Computed values

DFT (PBEsol) gives BaSrCa₂Sb₂O in I4mm an elastic stiffness constant C13 of 23.45 GPa, an elastic stiffness constant C33 of 68.47 GPa, an elastic stiffness constant C44 of 22.93 GPa, a Poisson's ratio (Hill) of 0.231, an isotropic aggregate V_P of 4.206 km s⁻¹ and a transverse sound velocity v_t of the polycrystalline aggregate of 2.488 km s⁻¹.
DFT (PBEsol) gives CaSn₂Te₃ in P-3m1 an elastic stiffness constant C13 of 34.45 GPa, an elastic stiffness constant C33 of 67.03 GPa, an elastic stiffness constant C44 of 41.58 GPa, a Poisson's ratio (Hill) of 0.253, an isotropic aggregate V_P of 3.702 km s⁻¹ and a transverse sound velocity v_t of the polycrystalline aggregate of 2.128 km s⁻¹.